compound, symmetry, case, method, remark, step dipole per period along the edge (positive values lower the work function) [D]
cobalt, "Fm3̄m, cubic", "A-type step on the (111) surface, no reconstruction, monolayer-high, from the (335) vicinal surface with 7.8 Å wide terraces", RPBE on rescaled PBEsol geometries, such dipoles came out smaller than the few measured ones, 0.196